Simulation summary

pristine Mo(110), O atom (bonded to C and Hf) of intact adsorbed Hf(OtBu)4, adsorbate coverage of 0.65 per nm² / r2SCAN+rVV10 / bond length O-C: 1.42 Å / bond length O-Hf: 1.94 Å / height above the adsorbate-free surface's top heavy atom: 3.8 Å
hydroxylated α-Al$_2$O$_3$(0001) (15.3 bridging OH/nm²), O atom (in CH3AlClO3; bonded to C and O; accepting an H bond from O) of the adsorbed product of the step O-AlMeCl* + O3 → O-AlCl(OOOMe)* (earlier: AlMe2Cl monomer binds at O-H and loses Me as CH4), adsorbate coverage of 0.73 per nm² / r2SCAN+rVV10 (remark: the product may have lower forms) / bond length O-C: 1.42 Å / bond length O-O: 1.47 Å / hydrogen-bond length from H to its acceptor (accepted from O): 2.29 Å / height above the adsorbate-free surface's top heavy atom: 2.9 Å
bare Ir(111), O atom (in C4H10AlO; bonded to C and Al, and to Ir of the surface) of the adsorbed product of the step AlMe2(OiPr) → AlMe(OiPr)* + Me*, coverage 0.98 per nm² / r2SCAN+rVV10 (remark: the product may have lower forms) / bond length O-C: 1.44 Å / bond length O-Al: 1.80 Å / bond length O-Ir (to the surface): 2.13 Å / height above the adsorbate-free surface's top heavy atom: 2.2 Å
bare θ-TaN(0001), ending in Ta, O atom (in CH3O; bonded to C, and to 3 Ta of the surface) of reacted MeOH (split into CH3O (on Ta) and H (on Ta)), adsorbate coverage of 1.12 per nm² / r2SCAN+rVV10 (remark: the surface is metastable, as it has a lower form; other products may be lower) / bond length O-C: 1.45 Å / shortest bond length O-Ta (to the surface): 2.07 Å / longest bond length O-Ta (to the surface): 2.26 Å / height above the adsorbate-free surface's top heavy atom: 1.4 Å
fluorinated monoclinic HfO2(001), with 7.6 bridging F per nm², O atom (bonded to C, and to Hf of the surface; one of 2 alike) of intact adsorbed Mo(CO)6, coverage 0.95 per nm² / r2SCAN+rVV10 (remark: one of several forms of this termination; the surface is metastable, as it has a lower form) / bond length O-C: 1.15 Å / bond length O-Hf (to the surface): 2.55 Å / height above the adsorbate-free surface's top heavy atom: 1.2 Å
bare rutile SnO2(110), O atom (in C2H3O2; bonded to C, and to Sn of the surface; one of 2 alike) of reacted acetic acid (split into C2H3O2 (on Sn) and H (on O)), coverage 0.78 per nm² / r2SCAN+rVV10 (remark: other products may be lower) / bond length O-C: 1.27 Å / bond length O-Sn (to the surface): 2.12 Å / height above the adsorbate-free surface's top heavy atom: 0.6 Å
clean Ge(100)-p(2×2) surface with asymmetric dimers, O atom (bonded to C, and to Ge of the surface) of intact adsorbed EtCOOH, adsorbate coverage of 0.78 per nm² / r2SCAN+rVV10 / bond length O-C: 1.24 Å / bond length O-Ge (to the surface): 2.04 Å / height above the adsorbate-free surface's top heavy atom: 1.1 Å
hydroxylated (010) surface of β-Ga$_2$O$_3$ with OH densities of 5.8 nm⁻² (terminal) and 5.8 nm⁻² (bridging), O atom (in C2H6GaO; bonded to C and Ga, and to Ga of the surface; accepting an H bond from O) of the adsorbed product of the step O-GaMe2* + N2O → O-GaMe(OMe)* + N2 (earlier: GaMe3 binds at O-H and loses Me as CH4), adsorbate coverage of 0.73 per nm² / r2SCAN+rVV10 (remark: the product may have lower forms) / bond length O-C: 1.44 Å / bond length O-Ga: 1.89 Å / bond length O-Ga (to the surface): 2.13 Å / hydrogen-bond length from H to its acceptor (accepted from O): 1.82 Å / height above the adsorbate-free surface's top heavy atom: -0.4 Å
pristine Ta(110), O atom (bonded to C, and to 2 Ta of the surface) of intact adsorbed hexafluoroacetylacetone (enol), adsorbate coverage of 0.81 per nm² / r2SCAN+rVV10 / bond length O-C: 1.42 Å / shortest bond length O-Ta (to the surface): 2.09 Å / longest bond length O-Ta (to the surface): 2.13 Å / height above the adsorbate-free surface's top heavy atom: 1.6 Å
pristine Cu(100), O atom (bonded to C, and to Cu of the surface; accepting an H bond from O) of intact adsorbed acetylacetone (enol), adsorbate coverage of 0.99 per nm² / r2SCAN+rVV10 / bond length O-C: 1.32 Å / bond length O-Cu (to the surface): 2.00 Å / hydrogen-bond length from H to its acceptor (accepted from O): 1.59 Å / height above the adsorbate-free surface's top heavy atom: 2.0 Å
hydroxylated (001) surface of anatase TiO$_2$ with 4.7 terminal OH groups per nm², O atom (in C3H9O3Ti; bonded to C and Ti; one of 2 alike) of the adsorbed product of the step O-H* + Ti(OMe)4 → O-Ti(OMe)3* + MeOH, adsorbate coverage of 0.78 per nm² / r2SCAN+rVV10 (remark: the real surface's full reconstruction is left out; the product may have lower forms) / bond length O-C: 1.40 Å / bond length O-Ti: 1.79 Å / height above the adsorbate-free surface's top heavy atom: 2.2 Å
4H-SiC slab with a bare (11$\bar{2}$0) face, O atom (in C2H3O2; bonded to C, and to Si of the surface; one of 2 alike) of reacted acetic acid (split into C2H3O2 (on C and Si) and H (on C)), adsorbate coverage of 0.93 per nm² / r2SCAN+rVV10 (remark: other products may be lower) / bond length O-C: 1.43 Å / bond length O-Si (to the surface): 1.68 Å / height above the adsorbate-free surface's top heavy atom: 1.1 Å